Within r²SCAN-D4//ωB97X-D3(BJ), gaseous NiO(CO)3 (remark: the singlet is spin-contaminated, so the true gap may be twice this; a species has a lower, rearranged form) is found to have an E(singlet) − E(triplet) of 53.4 kJ mol⁻¹.

HfI<sub>4</sub>(ads) on a-HfO<sub>2</sub>, OH site density 6.7 /nm² (coverage 0.84 × 10¹⁴ cm⁻², molecular state) was studied in ωB97M-V//r²SCAN+rVV10 (remark: not checked against measurements; one small patch, and a learned potential made the glass), where its binding energy to the surface (negative if bound) equals -3.24 eV.

the Be + O system (two neutral atoms in free space) (lowest electronic state located, positive if the negative end points away from O) was studied in scalar-relativistic r²SCAN, where its dipole at 0.05 Å internuclear separation equals 0.26 D, its dipole at 0.07 Å internuclear separation equals 0.45 D, its dipole at 0.1 Å internuclear separation equals 0.53 D, its dipole at 0.125 Å internuclear separation equals 0.40 D, its dipole at 0.15 Å internuclear separation equals 1.26 D and its dipole at 0.2 Å internuclear separation equals 5.68 D.

Within LAK on r²SCAN geometries, an O atom (bonded to 4 In; 3.58 Å from the defect) at interstitial H (charge -1; as a hydroxyl; nearest metals In at 2.4 Å, In at 2.5 Å, In at 2.6 Å, In at 2.8 Å and In at 3.1 Å) in amorphous form of In<sub>2</sub>O<sub>3</sub> (remark: such values missed their lab check; a learned potential made the glass; the structure isn't a minimum in HSE06; metals trap two of the electrons, and in HSE06 such forms are almost never as stable as charge +1; includes a lasting rearrangement of the glass; the sign means little, as η is near 1) is found to have an oxygen-17 quadrupolar coupling C_Q of -1.96 MHz.

Within B2GP-PLYP-D3(BJ)//ωB97X-D3(BJ), the gas-phase DEA reaction e⁻ + TeBr → Te⁻ + Br (remark: not checked against measurements) is found to have a thermodynamic threshold (T = 0 K) of 0.34 eV.

Within transition-state theory on rev-vdW-DF2//r²SCAN+rVV10 (no better than guessing on published processes), the initial uptake of MoOF4 with no inhibitor on bare Co(0001) surface relative to amorphous SiO<sub>2</sub> with 4.1 OH nm⁻² (precursor partial pressure 10 Pa) (remark: this method missed its lab check on sticking probabilities; first steps on ideal surfaces, not a film's selectivity; one patch of a glass that a learned potential made; the limits are for a further step that takes 1 s or no time; the slab has a lower form; this approach missed its lab check on selectivity; uptake on Co(0001) may be too high) is found to have a lower bound on log10(r<sub>uptake</sub> on Co(0001) / r<sub>uptake</sub> on SiO<sub>2</sub>) at 250 °C of -2.6, a lower bound on log10(r<sub>uptake</sub> on Co(0001) / r<sub>uptake</sub> on SiO<sub>2</sub>) at 400 °C of -4.8, a lower bound on log10(r<sub>uptake</sub> on Co(0001) / r<sub>uptake</sub> on SiO<sub>2</sub>) at 550 °C of -6.2, an upper limit of log10 of the uptake rate on Co(0001) over that on SiO<sub>2</sub> at 250 °C of 0.7, an upper limit of log10 of the uptake rate on Co(0001) over that on SiO<sub>2</sub> at 400 °C of 1.5 and an upper limit of log10 of the uptake rate on Co(0001) over that on SiO<sub>2</sub> at 550 °C of 2.1.

Within HSE06, wurtzite AlN with Sc on 8.33% of the cation sites (stress-free, one quasi-random Al44Sc4N48 cell, single domain) is found to have an elastic constant C<sub>11</sub> of 378 GPa, an elastic constant C<sub>12</sub> of 144 GPa, an elastic constant C<sub>13</sub> of 119 GPa, an elastic constant C<sub>33</sub> of 327 GPa and an elastic constant C<sub>44</sub> of 117 GPa.

Within ωB97M-V//ωB97X-D3(BJ), gaseous Ni(CO)3(PF3) (name: tricarbonyl(trifluorophosphine)nickel) (remark: not checked against measurements; the double hybrid and the other functionals disagree) is found to have a vertical ionization potential of 8.64 eV and an adiabatic ionization potential of 7.92 eV.